First-principles data

- As2 La4 Nb1 Te1 (space group P2/m), on the lattice of La4SbAs2Te: HSE12 (remark: doubtful: the run may have ended in a false, metastable or unconverged electronic or spin state) density of states N(E) averaged over approximately E_F ± 0.2 eV 0.493 states/eV per atom
- Au5SnAs2 (space group Immm): HSE12s density of states N(E) averaged over approximately E_F ± 0.2 eV 0.285 states/eV per atom
- Ag3Cu3Al (space group R3m): vdW-DF2 density of states N(E) averaged over approximately E_F ± 0.2 eV 0.266 states/eV per atom
- Ba2 Pd2 Pt2 Sb3 (space group I-4m2): rev-vdW-DF2 density of states N(E) averaged over approximately E_F ± 0.2 eV 0.421 states/eV per atom